monoclinic HfTa2C3 in #12, point defect P_C (site 1 of 2), site fraction 1/15; GGA-PBEsol (remark: doubtful: it includes the strain energy of another functional's geometry); ΔE_sub 1.68 eV
rhombohedral ordered Cd0.5Hg0.5Se0.5Te0.5 in #160, point defect Al_Cd, site fraction 1/7; GGA-PBEsol; ΔE_sub -0.15 eV
trigonal SnPtSSe3 in #156, point defect Sb_S, site fraction 1/4; rSCAN (remark: doubtful: it includes the strain energy of another functional's geometry); ΔE_sub 1.57 eV
rhombohedral LiScS2 in #166, point defect Cl_S, site fraction 1/14; GGA-PBEsol (remark: doubtful: it includes the strain energy of another functional's geometry); ΔE_sub -0.01 eV
trigonal Ca2AsCl in #156, point defect S_Cl, site fraction 1/9; PET-OMAD-S (machine-learned potential); ΔE_sub 1.18 eV
cubic ordered Ga0.25Al0.75N in #215, point defect C_N, site fraction 1/16; MACE-MPA-0 (machine-learned potential); ΔE_sub 3.40 eV
rhombohedral ordered PbS0.5Se0.5 in #166, point defect I_Se, site fraction 1/7; GGA-PBE (remark: doubtful); ΔE_sub 0.14 eV
SnSi4C5 in P3m1, N substituting for C (site 4 of 5), 1 in 15; GGA-PBEsol (remark: doubtful: it includes the strain energy of another functional's geometry); ΔE_sub -0.30 eV
rhombohedral Sb2Te3, point defect As_Te (6-fold site), site fraction 1/21; PET-OMAD-S+D3(BJ) (machine-learned potential); ΔE_sub 0.55 eV
CuPt-ordered In0.5Ga0.5Sb, point defect Mg_Ga, site fraction 1/7; GGA-PBE; ΔE_sub 0.08 eV
SiGe in R-3m, Sn substituting for Ge (next to 4 Ge), 1 in 16; MS2 (remark: doubtful: it includes the strain energy of another functional's geometry); ΔE_sub 0.50 eV
cubic ordered Sc3Mg0.5Cd0.5C in #225, point defect Sn_Mg, site fraction 1/4; PET-OMAD-S (machine-learned potential); ΔE_sub -2.68 eV